At the ωB97X-D3(BJ) level, the transition state of the gas-phase ligand exchange MoH2Cp2 + Al(N(CH3)2)3 → MoH(N(CH3)2)Cp2 + AlH(N(CH3)2)2 (singlet path) shows a Al-H distance (forming bond) of 1.62 Å and a Al-H Mayer bond order (forming bond) of 0.76.